* Rb2Au3As2 [P-3m1]: HSE06 theoretical electronic band gap 1.15 eV
* SO₃I₂Cl [No. 12]: HSE06+D3 theoretical electronic band gap 1.11 eV
* AgTiBS₄ [No. 63]: r2SCAN theoretical electronic band gap 0.00 eV
* Rb₃Sn₂HO₃ [No. 164], start: HSE06: GW (G₀W₀@HSE06) theoretical electronic band gap 3.73 eV
* ScZrCl6 [Pmma]: HSE06 theoretical electronic band gap 0.00 eV
* Ra(PF₆)₂ [No. 115]: DD-r2SCANH with spin-orbit coupling theoretical electronic band gap 14.56 eV
* Sr₂ScSbO₆ [No. 148]: G0W0 with spin-orbit coupling theoretical electronic band gap 6.59 eV
* Sr₂Pm₄H₂O₇ [No. 12]: HSE06 (remark: 4f levels left out) theoretical electronic band gap 4.10 eV
* thallium bismuth sulfide (TlBiS₂) [No. 166]: HSE06+D3 theoretical electronic band gap 0.74 eV; vs observed: band gap 0.4 eV
* ordered InSb₀.₂As₀.₈ [No. 44]: HSE06 theoretical electronic band gap 0.07 eV
* Lu₃O₄Cl [No. 63]: HSE06 theoretical electronic band gap 5.63 eV
* strontium ruthenium tantalum oxide (Sr₂RuTaO₆) [No. 12]: r2SCAN theoretical electronic band gap 0.00 eV